Computed values

BaGeAs2O8 in C2/m, No. 12, +1% biaxial strain in the (001) plane by DFT-HSE06 -> lowest zone-centre optic mode frequency (negative when imaginary) 50.56 1/cm
BaSr2CdTe4 in Cmmm by SCAN -> volume per atom 36.6 Å³ per atom
BaBiO3 in R3, No. 146 by RS-DDH -> computed bandgap energy 3.42 eV
IrCo3Al4 in P4/mmm, No. 123 by DFT-HSE06 -> lowest zone-centre optic mode frequency (negative when imaginary) 107.9 1/cm
ZnSiO3 ilmenite, at 10 GPa by HISS -> computed bandgap energy 7.71 eV
Al3BP3As in Pmm2, No. 25, +0.5% biaxial strain in the (001) plane by PET-OMat-S (machine-learned potential) -> E_strain 0.440 meV atom⁻¹, mean biaxial stress (tension positive) 0.741 GPa
rocksalt InP in Fm-3m, No. 225 by r2SCAN-L -> density of states N(E) averaged over approximately EF ± 0.4 eV 0.519 states/eV per atom
Ni6TaSb in Cmmm, No. 65, on the lattice of Ni6BiSb by DFT-HSE06 (remark: doubtful: it relaxed to a cell whose proportions differ from the given one's by over 8%) -> lowest zone-centre optic mode frequency (negative when imaginary) -34.43 1/cm
TiMoCN in P-3m1, No. 164 by DFT-r2SCAN -> density of states N(E) averaged over approximately EF ± 0.2 eV 0.558 states/eV per atom
TiTaNbAl in F-43m by DFT-r2SCAN -> heat of formation -0.19 eV atom⁻¹
Mg2SeS in P-4m2, No. 115, 4 + 4 superlattice by DFT-HSE06 -> computed bandgap energy 3.83 eV
NaLi2Au3C6 in R32, No. 155 by DD-RSH-CAM -> computed bandgap energy 3.25 eV
BaSrAuSb in F-43m by r2SCANh -> volume per atom 33.0 Å³ per atom
AuRh in P-6m2, No. 187 by HISS -> lowest zone-centre optic mode frequency (negative when imaginary) 75.27 1/cm
BeMgCd2TeSe3 in Cm by AM05 -> volume per atom 26.2 Å³ per atom
Ca2La4Sn2CN in I4/mmm by DFT-r2SCAN -> density of states N(E) averaged over approximately EF ± 0.2 eV 0.314 states/eV per atom
YSc2AlN4 in R-3m, No. 166, -0.8% biaxial strain in the (10-10) plane by DFT-HSE06 -> lattice parameter a 3.186 Å, unit-cell edge length c 30.75 Å, D_calc 4.859 g/cc, ⟨dNN⟩ 2.205 Å, smallest first-neighbour distance of aluminum 2.129 Å, first-shell Al bond distance (max.) 2.174 Å
LiCuP2 in C2/m by r2SCAN-L (remark: doubtful: the gap is so narrow that the bands may be inverted) -> harmonic average of the effective mass of holes over crystal directions 0.476 m_e
EuY2O4I in P4/mmm, No. 123, on the lattice of EuSb2O4I by DFT-r2SCAN -> lowest zone-centre optic mode frequency (negative when imaginary) 14.67 1/cm
GeSeSO8 in Cm, No. 8 by HSE06+D3 (remark: doubtful: it relaxed to a cell whose proportions differ from the given one's by over 8%) -> volume per atom 13.9 Å³ per atom
Si4As7N in R3 by vdW-DF-cx (remark: doubtful: it includes the strain energy of another functional's geometry) -> heat of formation 0.07 eV atom⁻¹
CuInSSe in Cc by PET-OMAD-S (machine-learned potential) -> heat of formation -0.45 eV atom⁻¹
Co7Al in Fm-3m, No. 225 by DFT-PBEsol -> density of states N(E) averaged over approximately EF ± 0.2 eV 1.319 states/eV per atom, near-EF spin polarization -62.16 %, highest spin moment of any atom 1.467 μB
CsVS2 in C2/c, No. 15, on the lattice of CsVSe2 by v2-sregTM -> net magnetization 0.31 Bohr magnetons per atom
SrTiN2 in P4/nmm, No. 129 by DFT-PBEsol -> lowest zone-centre optic mode frequency (negative when imaginary) 112.0 1/cm, average κL at room temperature 10.17 W/m·K, lattice thermal conductivity perpendicular to the c axis at room temperature 10.60 W/m·K, κL along the c axis at room temperature 9.304 W/m·K, average lattice thermal conductivity of the isotopically pure crystal at room temperature 10.24 W/m·K
BaCa2PSb in P4mm by vdW-DF3-opt2 -> harmonic average of the effective mass of holes over crystal directions 1.172 m_e
Ga2SbS4 in I4/m, No. 87, +2.4% biaxial strain in the (001) plane, other dimensions held by optB86b-vdW (remark: doubtful: a missing or small moment may come from starting with too little spin, or none) -> computed bandgap energy 0.00 eV
SnAu2Sb in Pm, No. 6 by DFT-r2SCAN -> volume per atom 22.5 Å³ per atom
MgZnO2 in P4/mmm, No. 123 by HSE12s -> volume per atom 9.4 Å³ per atom
CaYAu2Ge2 in P-3m1, No. 164 by DFT-r2SCAN -> density of states N(E) averaged over approximately EF ± 0.2 eV 0.612 states/eV per atom, GH 30.08 GPa, Young's modulus (Voigt–Reuss–Hill average) 78.79 GPa, elastic tensor component C11 163.4 GPa, elastic tensor component C12 75.19 GPa, elastic tensor component C13 60.96 GPa
Al2B4N3P3 in C222 by mBJ -> harmonic average of the effective mass of holes over crystal directions 0.622 m_e
Cs3TeO4Cl in P-43m, No. 215 by DFT-PBEsol -> lowest zone-centre optic mode frequency (negative when imaginary) 26.03 1/cm, ⟨ε∞⟩ 2.609, long-wavelength refractive index n∞ averaged over polarisation directions 1.615, extraordinary minus ordinary refractive index 0.000